First-principles data

GeSiCSn in Pmm2, No. 25, (010) surface plane, film thickness 16.9 Å | PBEsol | γ_surf: 1.05 J/m2
Ru2Co3Ni2 in Cm, (010) surface, 8.9 Å film | PBEsol (remark: doubtful) | γ_surf: 3.06 J/m2
Ag8Y3 in C2/m, No. 12, (100) surface plane, film thickness 9.1 Å | HISS (remark: doubtful: it includes the strain energy of another functional's geometry) | γ_surf: 1.09 J/m2
Pt3Ti3Ge2Si in Imm2, No. 44, (100) surface plane, film thickness 8.3 Å | TM (remark: doubtful: it includes the strain energy of another functional's geometry) | γ_surf: 2.32 J/m2
GaCoMn in I4mm, No. 107, (110) surface plane, film thickness 4.2 Å | PBEsol | γ_surf: 1.66 J/m2
Zn5Pd6Fe in C2/m, No. 12, (100) surface plane, film thickness 19.6 Å | HISS (remark: doubtful: it includes the strain energy of another functional's geometry) | γ_surf: 1.32 J/m2
La2Ni2Sn in P4/mbm, (100) surface, 7.5 Å film | r²SCAN | γ_surf: 1.12 J/m2
CoNbSi in P4/nmm, No. 129, (001) surface plane, film thickness 12.3 Å | vdW-DF-cx (remark: doubtful: it includes the strain energy of another functional's geometry) | γ_surf: 2.78 J/m2